First-principles data

Q: What does r²SCAN give for Na3LiCu4O4 (space group #44) (remark: doubtful: the cell and its end members may not have kept one structure)?
A: The mixing energy relative to LiCuO and NaCuO in the I4/mmm structure is 31.41 meV atom⁻¹.